Simulation summary

Compound & Symmetry & Theory & Result & experimental value \\
\hline
PrCuGe2(001) surface & Cmcm & r2SCAN+rVV10 & WF 3.91 eV & - \\
Ca2Mn(PO4)2·2H2O & P-1 & r2SCAN+U+rVV10 & cell volume per atom 10.0 Å³/atom & - \\
Gd2BiI2 & P-3m1 & r2SCAN+rVV10 & cell volume per atom 36.0 Å³/atom & - \\
V2C & Pbcn & LDA & calculated energy gap 0.00 eV & VC0.5 (alloy, orthorhombic, Pbcn): band gap = 0 eV (a metal, no gap) \\
Hf2Nb2C3(31-1) surface & C2/m & r2SCAN & surface energy per unit area 2.10 J m⁻² & - \\
Al32Ge15SiS16 & P-4 & r2SCANh & ΔEf -0.52 eV/atom & - \\
Cs2SnAs2Se6 & P-3 & HSE06 & calculated minimum direct band gap 1.07 eV; calculated band gap with SOC 0.97 eV & - \\
calcium tellurate (CaTeO4) & Pbcn & HSE06 & calculated minimum direct band gap 4.41 eV & - \\
IrMoSb4C6O6F26 & P1 & r2SCAN+rVV10 & ΔEf -1.93 eV/atom & - \\
In4Sb3Se(112) surface & I-42m & r2SCAN+rVV10 & surface energy per unit area 0.44 J m⁻² & - \\
LaIr5Si2 & Immm & r2SCAN & cell volume per atom 16.3 Å³/atom & - \\
neodymium tungstate (Nd2W3O12) & Pbcn & r2SCAN & ΔEf -2.79 eV/atom & Nd2W3O12 (C2/c): formation enthalpy = -4580.6 kJ/mol \\